Computed values

compound, system, functional, remark, result
clean Cu(111), "reaction [C7H8N]* + HfCl4 → Cl* + [C7H8N]HfCl3 at a full inhibitor layer of p-toluidine (bound by toluidine → C7H8N* + ½ H2; 4.0 per nm²), less one molecule per cell,, 1.48 nm² cell, gas at 10 Pa", transition-state theory on rev-vdW-DF2//r2SCAN+rVV10, "not checked against measurements; from a constrained structure, not a true saddle; the products lie above the transition state; the top may be a constrained point on the way into the layer; with estimated vibrations", "log10 of the site-normalized net reaction rate in s⁻¹ at 150 °C, with competing channels neglected -3.4; log10 of the site-normalized net reaction rate in s⁻¹ at 250 °C, with competing channels neglected -2.7; log10 of the site-normalized net reaction rate in s⁻¹ at 350 °C, with competing channels neglected -2.2"
"methylated amorphous SiO2 (a model of SiOCH), with 2.8 Si-CH3 and 1.4 OH per nm²", "reaction Ru(tmm)(CO)3 → Ru(tmm)(CO)2* + CO (Ru(tmm)(CO)3 = tricarbonyl(trimethylenemethane)ruthenium) at a full inhibitor layer of bis(dimethylamino)dimethylsilane (bound by SiMe2(NMe2)2 + H* → SiC4H12N* + C2H7N; 0.7 per nm²), 1.45 nm² cell, gas at 10 Pa", transition-state theory on HSE06-D3(BJ)//r2SCAN+rVV10, "not checked against measurements; a spectator ligand has slipped on or left its metal; from a constrained structure, not a true saddle; one patch of a glass that a learned potential made; the constraint may raise the top; the slab may have a lower form; the true top may be higher; with estimated vibrations", "log10 of the site-normalized net reaction rate in s⁻¹ at 150 °C, with competing channels neglected -23.5; log10 of the site-normalized net reaction rate in s⁻¹ at 250 °C, with competing channels neglected -19.1; log10 of the site-normalized net reaction rate in s⁻¹ at 350 °C, with competing channels neglected -16.1"
a-HfO₂ (6.7 OH/nm²), "reaction C8H11O3Si* + H* → C8H12O3Si at a full inhibitor layer of trimethoxy(phenyl)silane (bound by SiPh(OMe)3 + H* → SiC8H11O2* + CH4O; 2.5 per nm²), 1.19 nm² cell", transition-state theory on rev-vdW-DF2//r2SCAN+rVV10, r2SCAN+rVV10 missed its lab check on layers' densities and losses; an unconfirmed saddle; one patch of a glass that a learned potential made; the loss may only thin the layer; with estimated vibrations, "log10 of the site-normalized net reaction rate in s⁻¹ at 150 °C, with competing channels neglected 0.1; log10 of the site-normalized net reaction rate in s⁻¹ at 250 °C, with competing channels neglected 2.7; log10 of the site-normalized net reaction rate in s⁻¹ at 350 °C, with competing channels neglected 4.4; log10 of the site-normalized net reaction rate in s⁻¹ at 450 °C, with competing channels neglected 5.6"
TiN(111):NH (one NH in each N site of the next layer to grow), "reaction N-H* + Hf(OtBu)4 → N-Hf(OtBu)3* + tBuOH (Hf(OtBu)4 = tetrakis(tert-butoxo)hafnium), 1.47 nm² cell, gas at 10 Pa", transition-state theory on r2SCAN+rVV10, this method missed its lab check on sticking probabilities; the saddle covers only part of the step, "log10 of the site-normalized net reaction rate in s⁻¹ at 150 °C, with competing channels neglected -3.7; log10 of the site-normalized net reaction rate in s⁻¹ at 250 °C, with competing channels neglected -4.2; log10 of the site-normalized net reaction rate in s⁻¹ at 350 °C, with competing channels neglected -4.4; log10 of the site-normalized net reaction rate in s⁻¹ at 450 °C, with competing channels neglected -4.6"
bare W(110), "reaction Ta(NtBu)(NMe2)3 → C10H26N4Ta* + H* (by C-H scission; Ta(NtBu)(NMe2)3 = (tert-butylimido)tris(dimethylamido)tantalum) at a full inhibitor layer of aniline (bound by aniline → C6H6N* + ½ H2; 2.7 per nm²), 1.48 nm² cell, gas at 10 Pa", transition-state theory on optB88-vdW//r2SCAN+rVV10, "not checked against measurements; a product has no bond to the surface, and might desorb; an unconfirmed saddle; assumes that the H is carried off; the inhibitors move aside, over an unknown barrier; with estimated vibrations", "log10 of the site-normalized net reaction rate in s⁻¹ at 150 °C, with competing channels neglected -6.0; log10 of the site-normalized net reaction rate in s⁻¹ at 250 °C, with competing channels neglected -6.2; log10 of the site-normalized net reaction rate in s⁻¹ at 350 °C, with competing channels neglected -6.3"
(2×1) oxygen-covered Mo(110) surface (½ ML in threefold sites), "reaction [C4H9S]* + HfCl4 → Cl* + [C4H9S]HfCl3* at a full inhibitor layer of butanethiol (bound by BuSH → C4H9S* + ½ H2; 5.0 per nm²), less one molecule per cell,, 1.82 nm² cell, gas at 10 Pa", transition-state theory on r2SCAN+rVV10, "not checked against measurements; from a constrained structure, not a true saddle; the product can fall back, so it assumes a further step that takes 1 s; the reference layer relaxed to a lower form; the top may be a constrained point on the way into the layer; with estimated vibrations", "log10 of the site-normalized net reaction rate in s⁻¹ at 150 °C, with competing channels neglected -0.4; log10 of the site-normalized net reaction rate in s⁻¹ at 250 °C, with competing channels neglected -0.5; log10 of the site-normalized net reaction rate in s⁻¹ at 350 °C, with competing channels neglected -1.3"
clean Ru(0001), "reaction [C6H5S]* + HfCp(NMe2)3 → NMe2* + [C6H5S]Hf(C5H5)(NMe2)2* (HfCp(NMe2)3 = (cyclopentadienyl)tris(dimethylamido)hafnium) at a full inhibitor layer of benzenethiol (bound by PhSH → C6H5S* + ½ H2; 1.9 per nm²), 1.57 nm² cell, gas at 10 Pa", transition-state theory on r2SCAN+rVV10, "not checked against measurements; an unconfirmed saddle; the product can fall back, so it assumes a further step that takes 1 s; with estimated vibrations", "log10 of the site-normalized net reaction rate in s⁻¹ at 150 °C, with competing channels neglected -20.1; log10 of the site-normalized net reaction rate in s⁻¹ at 250 °C, with competing channels neglected -19.0; log10 of the site-normalized net reaction rate in s⁻¹ at 350 °C, with competing channels neglected -19.2"
amorphous Al2O3 with 7.2 OH per nm², "reaction Mo(CO)6 → Mo(CO)5* + CO at a full inhibitor layer of trimethoxy(phenyl)silane (bound by SiPh(OMe)3 + H* → SiC8H11O2* + CH4O; 1.8 per nm²), 1.11 nm² cell, gas at 10 Pa", transition-state theory on rev-vdW-DF2//r2SCAN+rVV10, not checked against measurements; one patch of a glass that a learned potential made; the slab has a lower form; with estimated vibrations, "log10 of the site-normalized net reaction rate in s⁻¹ at 150 °C, with competing channels neglected -18.9; log10 of the site-normalized net reaction rate in s⁻¹ at 250 °C, with competing channels neglected -15.2; log10 of the site-normalized net reaction rate in s⁻¹ at 350 °C, with competing channels neglected -12.7"
β-Si3N4(0001) with 6.0 Si-H and 6.0 NH per nm², "reaction N-H* + Ru(dmbd)(CO)3 → N-Ru(CO)3(dmbd·H)* (Ru(dmbd)(CO)3 = tricarbonyl(2,3-dimethylbutadiene)ruthenium), 1.50 nm² cell, gas at 10 Pa", transition-state theory on rev-vdW-DF2//r2SCAN+rVV10, this method missed its lab check on sticking probabilities; a lower path may exist; with estimated vibrations, "log10 of the site-normalized net reaction rate in s⁻¹ at 150 °C, with competing channels neglected -32.5; log10 of the site-normalized net reaction rate in s⁻¹ at 250 °C, with competing channels neglected -26.5; log10 of the site-normalized net reaction rate in s⁻¹ at 350 °C, with competing channels neglected -22.3; log10 of the site-normalized net reaction rate in s⁻¹ at 450 °C, with competing channels neglected -19.3"
"amorphous WO3 with 4.1 OH per nm² (a model of tungsten's native oxide), carrying the product of O-H* + Ru(C6H6)(chd) → O-Ru(C6H6)(chd·H)*", "reaction Ru(C6H6)(chd·H)* + H2 → RuH(C6H6)* + chd·H2, 1.46 nm² cell, gas at 10 Pa", transition-state theory on rev-vdW-DF2//r2SCAN+rVV10, not checked against measurements; a lower path may exist; one patch of a glass that a learned potential made; other bonds change too; with estimated vibrations, "log10 of the site-normalized net reaction rate in s⁻¹ at 150 °C, with competing channels neglected -1.9; log10 of the site-normalized net reaction rate in s⁻¹ at 250 °C, with competing channels neglected -0.7; log10 of the site-normalized net reaction rate in s⁻¹ at 350 °C, with competing channels neglected 0.2; log10 of the site-normalized net reaction rate in s⁻¹ at 450 °C, with competing channels neglected 0.8"
"OH-terminated wz-CoO(0001), 5.7 bridge-bonded OH per nm², a model for cobalt's native oxide", "reaction O-H* + Ru(EtCp)2 → O-Ru(EtCp)* + EtCpH (Ru(EtCp)2 = bis(ethylcyclopentadienyl)ruthenium) at a full inhibitor layer of butylphosphonic acid (bound by BuPO3H2 → PC4H10O3* + H*; 2.8 per nm²), 1.40 nm² cell, gas at 10 Pa", transition-state theory on r2SCAN+rVV10, not checked against measurements; an unconfirmed saddle; other bonds change too; the separated products may be too high; with estimated vibrations, "log10 of the site-normalized net reaction rate in s⁻¹ at 150 °C, with competing channels neglected -39.9; log10 of the site-normalized net reaction rate in s⁻¹ at 250 °C, with competing channels neglected -32.5; log10 of the site-normalized net reaction rate in s⁻¹ at 350 °C, with competing channels neglected -27.4"
clean Co(0001), "reaction [C4H7O]* + MoCl5 → Cl* + [C4H7O]MoCl4* at a full inhibitor layer of butanal (bound by butanal → C4H7O* + ½ H2; 6.1 per nm²), 1.47 nm² cell, gas at 10 Pa", transition-state theory on r2SCAN+rVV10, "not checked against measurements; a structure isn't fully relaxed; an upper limit; from a constrained structure, not a true saddle; the adsorbed precursor is ionized, so this holds only at about one per cell; the final products' energy is unknown; the top may be a constrained point on the way into the layer; the true top may be higher; with estimated vibrations", "log10 of the site-normalized net reaction rate in s⁻¹ at 250 °C, with competing channels neglected -22.2; log10 of the site-normalized net reaction rate in s⁻¹ at 400 °C, with competing channels neglected -17.5; log10 of the site-normalized net reaction rate in s⁻¹ at 550 °C, with competing channels neglected -14.4"
"OH/H-terminated Si(100)-(2×1) (one of each per dimer, all OH on the same side of the dimer row)", "reaction O-[C3H9Si]* + HfCl4 → O-HfCl3* + [C3H9Si]Cl at a full inhibitor layer of (dimethylamino)trimethylsilane (bound by SiMe3(NMe2) + H* → SiC3H9* + C2H7N; 3.4 per nm²), less one molecule per cell,, 1.18 nm² cell, gas at 10 Pa", transition-state theory on rev-vdW-DF2//r2SCAN+rVV10, not checked against measurements; with estimated vibrations, "log10 of the site-normalized net reaction rate in s⁻¹ at 150 °C, with competing channels neglected -15.5; log10 of the site-normalized net reaction rate in s⁻¹ at 250 °C, with competing channels neglected -12.8; log10 of the site-normalized net reaction rate in s⁻¹ at 350 °C, with competing channels neglected -10.9"